{"formula": "the aqueous cleavage of the Sn-O bond of Sn(CH3)(OH)2-OSn(OH)2CH3 (a cluster model of a tin-oxo resist) by HF2⁻ with NH4⁺", "case": "3 further explicit waters, etchant at 1 mol/L, its parts already together, a path on which the metal first binds the new group", "xc": "ωB97M-V/C-PCM//B3LYP-D4", "remark": "this method missed its lab check; the change with temperature is unreliable; the metal has fewer neighbors than in many solids, so may react far more easily than its film; the metal may hold too few waters; ωB97M-V's barriers on metals are below measured ones; forms with a further bridge, which can be much lower, were left out", "log10 k (Eyring, per bond, k in s⁻¹, 80 °C, 1 M preassociated etchant)": 7.7}
{"formula": "aqueous cleavage of the Ge-F bond of Ge(OH)3-F by F⁻", "case": "3 extra explicit H2O, [etchant] = 1 M, associative pathway", "xc": "r²SCAN-D4/SMD//B3LYP-D4", "remark": "this method missed its lab check; the change with temperature is unreliable", "decadic logarithm of the Eyring–Polanyi rate per bond in s⁻¹ at 80 °C with etchant at 1 mol dm⁻³": 8.2}
{"formula": "aqueous cleavage of the Si-O bond of Si(OH)3-OH by water (helped by NH4⁺)", "case": "3 extra explicit H2O, [etchant] = 1 M, associative pathway", "xc": "LC-ωPBE-D3(BJ)/SMD//B3LYP-D4", "remark": "this method missed its lab check; the change with temperature is unreliable", "decadic logarithm of the Eyring–Polanyi rate per bond in s⁻¹ at 80 °C with etchant at 1 mol dm⁻³": -2.2}
{"formula": "Ge–N bond cleavage in GeF3-NH2 (a cluster model of an oxidized germanium nitride surface) by HF in aqueous solution", "case": "3 extra explicit H2O, [etchant] = 1 M, associative pathway", "xc": "PBE0-D3(BJ)/SMD//B3LYP-D4", "remark": "this method missed its lab check; the change with temperature is unreliable", "decadic logarithm of the Eyring–Polanyi rate per bond in s⁻¹ at 80 °C with etchant at 1 mol dm⁻³": -0.6}
{"formula": "the aqueous cleavage of the Si-N bond of Si(NHSiH3)2(NH2)-NHSiH3 (a cluster model of silicon nitride) by HF with HCl", "case": "3 further explicit waters, etchant at 1 mol/L, its parts already together, associative path", "xc": "PBE0-D3(BJ)/SMD//B3LYP-D4", "remark": "this method missed its lab check; the change with temperature is unreliable; ωB97M-V's Si-N barriers are far below those from measured etch rates", "log10 k (Eyring, per bond, k in s⁻¹, 80 °C, 1 M preassociated etchant)": 8.0}
{"formula": "the aqueous cleavage of the Al-O bond of AlF2(H2O)-OAl(OH)2(H2O) (a cluster model of Al2O3) by F⁻", "case": "3 further explicit waters, etchant at 1 mol/L, a path on which the metal first binds the new group", "xc": "ωB97M-V/C-PCM//B3LYP-D4", "remark": "this method missed its lab check; the change with temperature is unreliable; the metal has fewer neighbors than in many solids, so may react far more easily than its film; the metal may hold too few waters; ωB97M-V's barriers on metals are below measured ones; forms with a further bridge, which can be much lower, were left out", "decadic logarithm of the Eyring–Polanyi rate per bond in s⁻¹ at 80 °C with etchant at 1 mol dm⁻³": 6.4}
{"formula": "HF2⁻-induced splitting of Sc(OH)F(H2O)-NHSc(OH)2(H2O) (ScN model cluster) at its Sc–N bond under aqueous conditions", "case": "3 added explicit waters, c(etchant) = 1 mol/L, via initial addition of the new group to the metal", "xc": "LC-ωPBE-D3(BJ)/SMD//B3LYP-D4", "remark": "this method missed its lab check; the change with temperature is unreliable; the metal has fewer neighbors than in many solids, so may react far more easily than its film; the metal may hold too few waters; ωB97M-V's barriers on metals are below measured ones; forms with a further bridge, which can be much lower, were left out", "decadic logarithm of the Eyring–Polanyi rate per bond in s⁻¹ at 80 °C with etchant at 1 mol dm⁻³": 5.5}
{"formula": "the aqueous cleavage of the Ga-P bond of Ga(OH)2(H2O)-PH2 (a cluster model of GaP) by HF", "case": "3 further explicit waters, etchant at 1 mol/L, direct path with no adduct", "xc": "LC-ωPBE-D3(BJ)/SMD//B3LYP-D4", "remark": "this method missed its lab check; the change with temperature is unreliable; the metal has fewer neighbors than in many solids, so may react far more easily than its film; the metal may hold too few waters; ωB97M-V's barriers on metals are below measured ones", "decadic logarithm of the Eyring–Polanyi rate per bond in s⁻¹ at 80 °C with etchant at 1 mol dm⁻³": 3.9}